DFT results

| Compound | Case | Functional | Remark | Shortest Zn-O bond distance [Å] | Largest bond length d(Zn–O) [Å] | Shortest Zn-F bond distance [Å] | Largest bond length d(Zn–F) [Å] | Surface–adsorbate Zn–F bond length [Å] |
|---|---|---|---|---|---|---|---|---|
| wurtzite ZnO(10-10) bearing 11.9 F per nm² after fluorination | surface Zn atom (bonded to 2 O and 2 F, and to F of the adsorbate; 2.7 Å below the adsorbate-free surface's top heavy atom) beside reacted HF (split into F (on Zn) and H (on O)), coverage 0.75 per nm² | r2SCAN+rVV10 | the surface is metastable, as it has a lower form; other products may be lower | 1.96 | 2.00 | 2.03 | 2.05 | 1.98 |